Calculated properties

1. amorphous Al2O3/amorphous InGaZnO4 heterostructure, O atom (bonded to 1 H at 0.97 Å, 1 Al at 1.94 Å and 1 Ga at 1.95 Å; bonded to the added H; 0.8 Å into the amorphous InGaZnO4 from the interface) at a Ga vacancy with added 2 H (charge +1; 2.0 Å into the amorphous InGaZnO4 from the interface) in a stack: PBEsol ΔSCF on HSE06 geometries (remark: atoms' shifts narrowly missed their lab check; one small model of the interface; includes a wider rearrangement of the stack; a lower structure may be missing) core-level shift (CLS) of O 1s from its mean binding energy inside the pristine (defect-free) amorphous InGaZnO4 1.23 eV, O 1s binding energy shift due to initial-state effects, relative to the line averaged over the interior of the amorphous InGaZnO4 before the defect is introduced -0.11 eV, O 1s CLS, screening part (ref. mean line inside defect-free a-InGaZnO4) 1.34 eV
2. m-HfO2(001) on a-SiO2, O atom (bonded to 2 Hf at 2.03 to 2.07 Å and 1 La at 2.27 Å; bonded to the added La; 2.0 Å into the monoclinic HfO2 from the interface) at an O vacancy with 2 La in place of 2 Hf beside it (charge -2; 1.0 Å into the monoclinic HfO2 from the interface) in a stack: r2SCAN ΔSCF on HSE06 geometries (remark: atoms' shifts narrowly missed their lab check; one small model of the interface; includes a wider rearrangement of the stack) O 1s CLS vs. the same atom with the defect absent -0.67 eV
3. amorphous indium gallium zinc oxide with an atomic ratio of In:Ga:Zn = 2:2:1, O atom (of a hydroxyl; neighbours Zn at 1.99 Å (which has 4 O), In at 2.17 Å (5 O), In at 2.59 Å (6 O); H at 1.010 Å; 1.01 Å from the defect) at interstitial H (charge +1; as a hydroxyl; nearest metals Zn at 2.4 Å, In at 2.6 Å, In at 2.7 Å, Zn at 2.8 Å and Ga at 2.9 Å): LAK ΔSCF on r2SCAN geometries (remark: a learned potential made the glass; without the cell's charged background, about 0.2 eV higher per unit of positive charge) O 1s BE shift vs. mean O BE of the defect-free film 0.93 eV
4. clean NiAl(110) surface, O atom (bonded to C and Si) of intact adsorbed Si(OEt)4, surface concentration Γ = 1.08 nm⁻²: r2SCAN ΔSCF on r2SCAN+rVV10 geometries (remark: not checked against measurements; partly dissociated, with a bond stretched by over 18%; the hole is probably overscreened in this small cell) core-level O 1s binding-energy shift (relative to O bonded to C and Si in gaseous Si(OEt)4, after adding the adsorbate-free surface's work function) -0.56 eV, final-state (screening) part of the O 1s shift (relative to O bonded to C and Si in gaseous Si(OEt)4, after adding the adsorbate-free surface's work function) -1.80 eV
5. m-hafnium(IV) oxide, O–O defect pair (O_i–O_i), charge -2, atom: O with 3 Hf at 2.06 to 2.28 Å and 4 O at 2.39 to 2.61 Å, 2.4 Å from the defect: PBEsol ΔSCF on r2SCAN geometries (remark: such values missed their lab check) O 1s binding energy shift with respect to the corresponding site in the pristine bulk -0.99 eV, O 1s core-level binding energy shift relative to the average over O sites in the perfect crystal -1.22 eV
6. amorphous indium gallium zinc oxide with an atomic ratio of In:Ga:Zn = 1:2:1, O atom (of a hydroxyl; neighbours Zn at 2.03 Å (which has 4 O), Zn at 2.05 Å (4 O), Zn at 2.17 Å (3 O); H at 0.966 Å; 0.97 Å from the defect) at an O vacancy holding two H (charge +2; as one H on metal and a hydroxyl; the missing O was bonded to 1 In, 2 Ga and 1 Zn; nearest metals Zn at 1.8 Å, In at 2.0 Å, Ga at 2.4 Å, Ga at 2.8 Å and Ga at 3.2 Å): HSE06 ΔSCF on r2SCAN geometries (remark: a learned potential made the glass; includes a lasting rearrangement of the glass; without the cell's charged background, about 0.2 eV higher per unit of positive charge) O 1s BE shift vs. mean O BE of the defect-free film 2.10 eV
7. amorphous indium gallium zinc oxide with an atomic ratio of In:Ga:Zn = 1:3:6, O atom (of a hydroxyl; neighbours Ga at 1.85 Å (which has 5 O), Ga at 2.04 Å (5 O); H at 0.982 Å; 0.98 Å from the defect) at interstitial H (charge +1; as a hydroxyl; nearest metals Zn at 2.4 Å, Ga at 2.4 Å, Ga at 2.5 Å, Ga at 2.5 Å and Zn at 2.6 Å): r2SCAN ΔSCF (remark: a learned potential made the glass; includes a lasting rearrangement of the glass; without the cell's charged background, about 0.2 eV higher per unit of positive charge) O 1s BE shift vs. mean O BE of the defect-free film 1.10 eV
8. indium zinc oxide (amorphous, 1 In per 5 Zn), O atom (neighbours Zn at 1.95 Å (which has 4 O), Zn at 1.96 Å (4 O), Zn at 2.00 Å (2 O), Zn at 2.24 Å (5 O); 3.77 Å from the defect) at an O vacancy holding one H (charge -1; as H on metal; the missing O was bonded to 4 Zn; nearest metals Zn at 1.8 Å, Zn at 1.9 Å, Zn at 2.2 Å, Zn at 2.8 Å and Zn at 3.4 Å): HSE06 ΔSCF on r2SCAN geometries (remark: not checked against measurements; a learned potential made the glass; it may ionize in a larger cell; metals trap two of the electrons, and in HSE06 such forms are almost never as stable as charge +1; without the cell's charged background, about 0.2 eV higher per unit of positive charge) O 1s BE shift vs. mean O BE of the defect-free film -0.82 eV
9. uncovered (110) face of molybdenum, O atom (bonded to 3 Mo of the surface; one of 2 alike) of reacted RuO4 (split into ORu (on Mo) and 3 × O (on Mo)), surface concentration Γ = 0.89 nm⁻²: r2SCAN ΔSCF on r2SCAN+rVV10 geometries (remark: not checked against measurements; other products may be lower) O 1s XPS chemical shift referenced to O bonded to Ru in the free RuO4 molecule after addition of the adsorbate-free surface's work function -4.53 eV, initial-state component of the O 1s binding energy shift with respect to O bound to Ru in gaseous RuO4, vacuum-referenced by adding the adsorbate-free surface's work function -1.54 eV, O 1s BE shift due to final-state effects, referenced to O bound to Ru in RuO4 vapor (WF of the adsorbate-free surface added to the BE) -2.99 eV
10. melt-quenched amorphous InGaZnO4 (quench rate 3 K/ps), O atom (neighbours Ga at 1.96 Å (which has 5 O), Zn at 2.00 Å (4 O), In at 2.08 Å (4 O); 2.62 Å from the defect) at an O vacancy holding one H (charge +1; as H on metal; the missing O was bonded to 1 Ga and 2 Zn; nearest metals Ga at 1.5 Å, Zn at 2.0 Å, Zn at 2.6 Å, Ga at 2.9 Å and Ga at 2.9 Å): r2SCAN ΔSCF (remark: not checked against measurements; a learned potential made the glass; includes a lasting rearrangement of the glass; without the cell's charged background, about 0.2 eV higher per unit of positive charge) O 1s BE shift vs. mean O BE of the defect-free film -0.52 eV
11. α-aluminum(III) oxide, Sc substitutional on Al, charge 0, atom: O with 3 Al at 1.84 to 1.98 Å and 1 Sc at 2.13 Å, 2.1 Å from the defect: PBEsol ΔSCF on r2SCAN geometries (remark: such values missed their lab check) binding-energy shift of the O 1s photoemission peak from its position in the defect-free material -0.25 eV
12. amorphous indium gallium zinc oxide with an atomic ratio of In:Ga:Zn = 1:3:2, O atom (of those within 4 Å) whose 1s level changes most at an O vacancy holding one H (charge +1): r2SCAN ΔSCF (remark: not checked against measurements; a learned potential made the glass; without the cell's charged background, about 0.2 eV higher per unit of positive charge) avg. ΔBE(O 1s) (17 sites, vs. mean O BE of the defect-free film) 0.40 eV, lowest O 1s core-level shift among 17 sites, relative to the mean O 1s binding energy of the defect-free film -0.53 eV, XPS binding-energy shift of O 1s from the oxygen average in the defect-free film (highest value among 17 sites) 1.13 eV, ΔBE(O 1s) vs. the defect-free film's O mean, avg. of the 5 sites bonded to 2 Ga + 1 Zn 0.14 eV, site-averaged O 1s CLS in 3-fold gallium coordination (3 sites, site BE minus mean O BE in the defect-free film) 0.65 eV
13. amorphous In-Ga-Zn oxide (In:Ga:Zn = 2:1:2), O atom (of a hydroxyl; neighbours Zn at 2.10 Å (which has 4 O), In at 2.19 Å (6 O), In at 2.19 Å (5 O); H at 0.995 Å; 0.99 Å from the defect) at interstitial H (charge -1; as a hydroxyl; nearest metals In at 2.6 Å, Zn at 2.7 Å, In at 2.7 Å, In at 2.7 Å and In at 2.8 Å): r2SCAN ΔSCF (remark: a learned potential made the glass; it may ionize in a larger cell; metals trap two of the electrons, and in HSE06 such forms are almost never as stable as charge +1; includes a lasting rearrangement of the glass; without the cell's charged background, about 0.2 eV higher per unit of positive charge) O 1s BE shift vs. mean O BE of the defect-free film 1.08 eV
14. rock salt magnesium monoxide, Sn substitutional on Mg, charge +2, atom: O with 1 Sn at 2.07 Å and 5 Mg at 2.16 to 2.19 Å, 2.1 Å from the defect: HSE06 ΔSCF on r2SCAN geometries (remark: such values missed their lab check) binding-energy shift of the O 1s photoemission peak from its position in the defect-free material 1.65 eV
15. bixbyite diindium trioxide, H–Zn defect pair (H_i–Zn_In), charge 0, on the In site with 6 O at 2.13 to 2.23 Å, atom: O with 1 H at 1.01 Å, 3 In at 2.22 to 2.50 Å, 1 Zn at 2.38 Å and 1 O at 2.61 Å, 1.0 Å from the defect: PBEsol ΔSCF on r2SCAN geometries (remark: such values missed their lab check) binding-energy shift of the O 1s photoemission peak from its position in the defect-free material 1.11 eV
16. bare Cu(111), O atom (bonded to C, and to Cu of the surface) of intact adsorbed acetone, coverage 1.14 per nm²: PBEsol ΔSCF on r2SCAN+rVV10 geometries (remark: not checked against measurements) core-level O 1s binding-energy shift (relative to O bonded to C in gaseous acetone, after adding the adsorbate-free surface's work function) -1.11 eV